Simulation summary

PBE+D3 predicts that a neutral Zn vacancy (site 1 of 3) in ordered Mg0.4Zn0.6O (R3m, rhombohedral) (30-atom cell, from the pure elements) (remark: doubtful: it includes the strain energy of another functional's geometry) has a formation energy of 6.08 eV.
r²SCAN predicts that Li2TaNbO6 (R3, rhombohedral) (remark: doubtful: the result may have an error that comes from the set-up or the analysis) has an average electron effective mass of 1.46 m_0.
LAK predicts that a (11-20)-oriented slab of ordered Sc0.5Al0.5N (about 8 Å thick ({110} on the underlying cubic axes), with In for the outermost Al) has an ionization potential (IP) of 3.81 eV.
Measurements on CdSO4 (Pmn21) find a formation enthalpy of -933.4 kJ/mol, or -1.612 eV/atom (single crystal, 298 K). r2SCAN+D4 gives alpha-CdSO4 (remark: doubtful: it includes the strain energy of another functional's geometry) an E_f of -1.58 eV atom⁻¹.